Calculated properties

Within SG4, the (110) ordered RbCl<sub>0.8</sub>I<sub>0.2</sub> surface in I4/mmm, no. 139 (10.1 Å film) is found to have an ionization energy of 5.40 eV.

Within HSE06, LaPt<sub>4</sub>Au<sub>8</sub> in I4/mmm, no. 139 is found to have an enthalpy of formation of -0.31 eV atom⁻¹.